{"compound": "pristine MgO(100)", "system": "ordered monolayer of the thiol C10H5F17S (R-SH → RS* + H*, R = 1H,1H,2H,2H-perfluorodecyl, H* on a surface anion), packing density 3.25 molecules/nm², 2 per supercell", "method": "rev-vdW-DF2", "remark": "protons moved, so the layer isn't quite the equation's product", "no. of gauche bonds in tails [per cell]": 0, "average number of bonds to the surface [per molecule]": 1, "average S–Mg bond length (molecule–surface) [Å]": 2.70}